Calculated properties

hydroxylated m-ZrO₂(-111) at a bridging OH coverage of 4.5 nm⁻², surface Zr atom (bonded to 6 O, and to Cl of the adsorbate; 1.5 Å below the adsorbate-free surface's top heavy atom; one of 2 alike) beside intact adsorbed AlCl3, at a coverage of 0.75/nm²; HSE06 ΔSCF on r2SCAN+rVV10 geometries (remark: its lab check passed, but had no case like this; a bond of the surface opens; less sure for a transition metal in a compound); ΔBE(Zr 3d5/2) vs. the substrate peak 0.05 eV